First-principles data

orthorhombic Re3N (rhenium nitride) in No. 38, point defect W_Re (12-fold site), under +3% of biaxial strain in the (11-20) plane, 1 in 24 by DFT-PBEsol => cell length a 7.321 Å, unit cell dimension b 2.755 Å, c-axis length 5.008 Å, average of the 12 shortest interatomic distances from the doping site 2.801 Å, change in average atomic volume 0.179 %
HfTiS2Se2 in Pm, sheet, 2 layers by DFT-PBE (remark: doubtful) => near-Fermi-level density of states (DOS, window half-width ≈ 0.2 eV) 0.118 states/eV per atom
orthorhombic intermetallic AuCuSn8 in No. 21 by DFT-PBE => E_form 0.0 eV atom⁻¹
trigonal Sn2PtSSe5 in No. 156, point defect I_S, 1 in 4 by DFT-r2SCAN (remark: doubtful: it includes the strain energy of another functional's geometry) => substitution energy 0.5 eV
trigonal Ga5AlN6 (gallium aluminum nitride) in No. 156 by WC => calculated widest gap in the density of states around EF 2.076 eV, calculated occupied-unoccupied gap 2.076 eV
Sn3Ge2Pb in Imm2, (010) surface, 20.1 Å film by DFT-PBEsol => surface energy σ 0.7 J/m^2
orthorhombic PbSn3O4 (lead tin oxide) in No. 25, nanosheet, 2 layers by PBE+D3(BJ) (remark: doubtful) => E_vac − E_CBM 3.8 eV
stishovite (SiO2) in P42/mnm, N substituting for O, 1 in 16 by DFT-r2SCAN => substitution energy 4.6 eV